alpha-cristobalite SiO2 (101) surface, single silanol coverage 4.9 /nm², reaction O-H* + CrO2Cl2 → O-CrO2Cl* + HCl (first ligand exchange), 1.63 nm² cell | ωB97M-V//r2SCAN+rVV10 (remark: not checked against measurements) | adsorption energy before reaction (negative if bound): -0.41 eV | reaction energy (from the separated reactants to the separated products): -0.01 eV | reaction energy (from the separated reactants to the adsorbed products, before desorption): -0.24 eV | desorption energy of the gaseous product: 0.23 eV